First-principles data

## Ag2Ca2S6U (C2/m)
r²SCAN+rVV10 results
nearest neighbours (Ag–S): 2.48 Å
nearest neighbours (U–S): 2.56 Å
nearest neighbours (Ca–S): 2.80 Å